PBEsol predicts that BaSrHfNbO6 (space group F-43m) has a ΔHf of -3.14 eV/atom.
optB88-vdW gives Li₃NbO₄ (space group I4/mmm) (remark: without LO-TO splitting) a top zone-centre optical mode of 674 cm-1.
HISS gives Gd₂O₂S (space group P-3m1) (fixed Er₂O₂S cell) a magnetic moment of 2.80 μB/atom.
HSE06 gives LuSbO4 (space group P2/c) a lowest zone-center optical phonon frequency (negative if imaginary) of 101.2 cm-1.
PET-OMAD-S (machine-learned potential) predicts that L12 TiAl3 (space group Pm-3m) has an atomic volume of 15.4 A^3/atom.
r2SCAN predicts that BeCdSSe (space group Pmm2) has an atomic volume of 20.9 A^3/atom.
Stillinger-Weber (force field) gives Zn₅S₂Te₃ (space group Imm2) a Hill-averaged shear modulus GH of 31.55 GPa, a Hill-averaged Young's modulus of 83.86 GPa, a Poisson's ratio (Hill) of 0.329, an isotropic aggregate VP of 4.896 km/s, a polycrystalline shear wave velocity of 2.470 km/s and a ΘD (elastic) of 282.5 K.
PBEsol predicts that AgZnPO₄ (space group I-4) (+0.8% biaxial strain parallel to (001)) has a strain energy Es of 0.248 meV atom⁻¹ and a half-trace of the in-plane stress tensor (compression negative) of 0.406 GPa.